Computed values

| compound | symmetry | case | functional | remark | result |
|---|---|---|---|---|---|
| monoclinic V2HfO6 (1 1 0) surface | C2/m | 12.9 Å thick film | DFT-PBEsol | - | E_vac − E_CBM 4.57 eV |
| Nb2CuSn | P4/mmm | neutral Cu vacancy, 32-atom cell | DFT-r2SCAN | - | density of states within about 0.4 eV of the Fermi energy 0.504 states/eV per atom |
| tetragonal SnGaMg4 (1 0 1) surface | P4/mmm | 3.8 Å thick film | HISS | - | density of states within about 0.2 eV of the Fermi energy 0.488 states/eV per atom |
| hexagonal GaTe | P63/mmc | Nb substituting for Ga, 1 in 16 | rVV10 | doubtful: a missing or small moment may come from starting with too little spin, or none | energy of substitution 2.25 eV |